Computed values

Calculations on a C atom (in C4H11O3P; bonded to 2 H, C and P) of reacted BuPO3H2 (bonded to the surface, from which Cl came loose) on Cl-covered Si(100)-p(2×1) with all dimers doubly occupied (one Cl per dimer Si) (adsorbate coverage of 0.42 per nm²) with PBEsol ΔSCF on r2SCAN+rVV10 geometries (remark: not checked against measurements; other products may be lower) yield a core-level C 1s binding-energy shift (relative to C bonded to 2 H, C and P in gaseous BuPO3H2) of 0.20 eV.

With r2SCAN ΔSCF on r2SCAN+rVV10 geometries, we obtain for a C atom (in a molecule with no bond to the surface; bonded to H and 2 C; one of 5 alike) of intact adsorbed aniline on amorphous SiO2 with 4.1 Si-CH3 groups/nm² (adsorbate coverage of 0.69 per nm²) (remark: not checked against measurements; one small patch, and a learned potential made the glass) a carbon 1s core-level binding-energy shift relative to C bonded to H and 2 C in gaseous aniline, a mean over 5 such atoms of -1.20 eV, an initial-state part of the C 1s shift (relative to C bonded to H and 2 C in gaseous aniline, a mean over 5 such atoms) of -0.29 eV and a final-state (screening) part of the C 1s shift (relative to C bonded to H and 2 C in gaseous aniline, a mean over 5 such atoms) of -0.91 eV.

Calculations on a C atom (bonded to 3 H and Ga, and to Co of the surface) of intact adsorbed GaMe3 on pristine cobalt (0001) substrate (adsorbate coverage of 1.19 per nm²) with RPBE ΔSCF on r2SCAN+rVV10 geometries (remark: not checked against measurements; at best metastable, as a reacted form is lower) yield a chemical shift ΔEb of the C 1s core level, vacuum-referenced by adding the adsorbate-free surface's work function, relative to C bound to 3 H and Ga in an isolated Ga(CH3)3 molecule of -1.68 eV.

With HSE06 ΔSCF on r2SCAN+rVV10 geometries, we obtain for a C atom (bonded to H and 2 C) of intact adsorbed acetylacetone (enol) on hydroxylated m-HfO2(-111) with 2.3 terminal OH, 2.3 bridging OH and 2.3 H2O per nm² (adsorbate coverage of 0.76 per nm²) (remark: not checked against measurements; at best metastable, as a reacted form is lower) a C 1s core-level shift with respect to the C bound to H and 2 C atoms in gaseous Hacac of 0.29 eV.